Computed values

La₂PdZn₃Al₄ (space group No. 115) / DFT (r2SCAN) / electrons per atom (filled shells, La 5d) 2.4 / band centre from the Fermi level (filled shells, La 5d) -2.02 eV / electrons per atom (filled shells, La 4f) 0.1 / band centre from the Fermi level (filled shells, La 4f) -1.59 eV / electrons per atom (filled shells, Pd 4d) 9.3 / band centre from the Fermi level (filled shells, Pd 4d) -3.40 eV
UPuNiPt (space group F-43m) / DFT (r2SCAN) / absorption of a small sphere in water (400 to 700 nm) 9.7 μm²/μm³ / absorption of a small sphere in water (700 to 1350 nm) 3.0 μm²/μm³
K₃Ba₃IrO₈ (space group No. 166) / DFT (r2SCAN) / formation energy -1.86 eV per atom
Sc₄Rh₂Cu (space group No. 166) / DFT (r2SCAN) / mean Bader charge (Sc) 1.48 e / mean Bader charge (Rh) -2.42 e / mean Bader charge (Cu) -1.07 e
CeHf₃O₈ (space group No. 1) / DFT (r2SCAN) / hole mass (at 4° from the normal to the ab plane) 1.4 m_e / hole mass (at 34° from b) 3.7 m_e / hole mass (at 35° from the normal to the bc plane) 11 m_e
AlTa₃S₆ (space group No. 193) / DFT (r2SCAN) / shear modulus 73.2 GPa / Young's modulus 179 GPa / Poisson ratio 0.22 / density 7.28 g/cm³ / hydrostatic bulk modulus 106 GPa / universal anisotropy index 0.19
La₂Pd₄Zn₃Sn (space group No. 115) / DFT (r2SCAN) / interband ε2 (0.5 eV) 71 / interband ε2 (0.75 eV) 48 / interband ε2 (1 eV) 46 / interband ε2 (1.25 eV) 28 / interband ε2 (1.5 eV) 21 / interband ε2 (2 eV) 14
Au₅Zn₄Ga (space group No. 123) / DFT (r2SCAN) / wavelength (dip in reflectance) 510 nm / reflectance (dip in reflectance) 72 %
Cs₂Mn₃Se₄ (space group No. 72) / r²SCAN+rVV10 / volume 28.9 Å³ per atom
La₃IrBr₃ (space group No. 214) / r²SCAN+rVV10 (remark: metallic, and in good metals electrons carry most of the heat) / bulk over shear modulus 4.00 / longitudinal sound speed 2.63 km/s / transverse sound speed 1.14 km/s / mean sound speed 1.29 km/s / Debye temperature 121 K / minimum lattice thermal conductivity 0.27 W/(m K)
CuSiF₆ (space group No. 2) / DFT (r2SCAN) / bulk modulus 42 GPa
Ba₂MgPt₄Sb₃ (space group No. 115) / DFT (r2SCAN) / colour CIELAB (L*) 76 / colour CIELAB (a*) -2 / colour CIELAB (b*) 12 / colour CIELAB (C*) 12
BaBePH (space group No. 156) / DFT (r2SCAN) / calculated band gap 1.74 eV
ZrWIr₆ (space group No. 187) / DFT (r2SCAN) / bulk modulus 331 GPa
Nb3VC2As2 (space group P3m1) / DFT (r2SCAN) / field gradient Vzz (V) 0.85 ×10²¹ V/m² / field gradient's asymmetry (V) 0.00 / quadrupole coupling size (V) 1.07 MHz / highest NQR line (V) 0.228 MHz
CsRbBe₂Br₆ (space group No. 15) / r²SCAN+rVV10 / energy above hull 71 meV/atom / cohesive energy 3.31 eV/atom / density 3.22 g/cm³
SrLa₂InN (space group No. 123) / r²SCAN+rVV10 / plasma frequency 2.01 eV / rms Fermi velocity 2.99 ×10⁵ m/s / resistivity times mean free path 38.1 ×10⁻¹⁶ Ω m² / lowest plasma frequency 2.01 eV / highest plasma frequency 2.03 eV / resistivity times mean free path along best axis 36.7 ×10⁻¹⁶ Ω m²
AlVWO₆ (space group No. 163) / r²SCAN+U / calculated band gap 1.36 eV
Ba₂Sr₆Pd (space group No. 225) / DFT (r2SCAN) / field gradient Vzz (Ba) 0.00 ×10²¹ V/m² / field gradient Vzz (Sr) -3.71 ×10²¹ V/m² / field gradient's asymmetry (Sr) 0.00 / quadrupole coupling size (Sr) 27.4 MHz / highest NQR line (Sr) 4.56 MHz / field gradient Vzz (Pd) 0.00 ×10²¹ V/m²
TiNbCP (space group P-6m2) / DFT (r2SCAN) / field gradient Vzz (Ti) -0.21 ×10²¹ V/m² / field gradient's asymmetry (Ti) 0.00 / quadrupole coupling size (Ti) 1.26 MHz / highest NQR line (Ti) 0.271 MHz / field gradient Vzz (Nb) -1.27 ×10²¹ V/m² / field gradient's asymmetry (Nb) 0.00
TlH2PO4 (space group P-1) / hybrid DFT (HSE06) / calculated band gap 5.36 eV
K2CoWO2(PO4)2 (space group P41212) / r²SCAN+U / shear modulus 42.8 GPa / Young's modulus 108 GPa / Poisson ratio 0.27 / density 3.94 g/cm³ / hydrostatic bulk modulus 76.9 GPa / universal anisotropy index 0.11
MgZr₆O₁₂ (space group No. 148) / DFT (r2SCAN) / magnetisation 0.10 T / spin polarisation at Fermi level 59 %
CoMn2O6 (space group Cmce) / r²SCAN+U+rVV10 / Curie temperature 44 K / mean field temperature 86 K / Curie Weiss temperature 86 K / magnon bandwidth 28 meV / spin wave stiffness 13 meV Å² / exchange stiffness 0.37 pJ/m
BaRhH₃ (space group No. 20) / hybrid DFT (HSE06) / calculated band gap 1.45 eV
ordered Ga₀.₇₅Al₀.₂₅Se (space group No. 186) / r²SCAN+rVV10 / hole mass (in the ab plane) 1.8 m_e / hole mass (along c) 0.17 m_e
Na₂BaHfF₈ (space group No. 10) / DFT (r2SCAN) / hole mass (at 11° from c) 0.94 m_e / hole mass (at 11° from the normal to the bc plane) 14 m_e
CsAgTe3 (space group C2/c) / r²SCAN+rVV10 / mean Bader basin volume (Cs) 38.7 Å³ / mean Bader basin volume (Ag) 25.6 Å³ / mean Bader basin volume (Te) 40.9 Å³
BaCrWO6 (space group C2) / r²SCAN+U / Curie temperature 35 K / mean field temperature 59 K / Curie Weiss temperature 59 K / magnon bandwidth 23 meV / spin wave stiffness 35 meV Å² / exchange stiffness 0.22 pJ/m
FeInTeO₆ (space group No. 102) / r²SCAN+U / nearest neighbours (Te–O) 1.93 Å / nearest neighbours (Fe–O) 2.03 Å / nearest neighbours (In–O) 2.12 Å
Sr₁₂Ti₈O₂₇ (space group No. 2) / r²SCAN+U / electron mass (along a) 1.0 m_e / electron mass (at 10° from the normal to the ab plane) 1.9 m_e
UI₂Cl (space group No. 63) / r²SCAN+rVV10 / electron effective mass 0.74 electron masses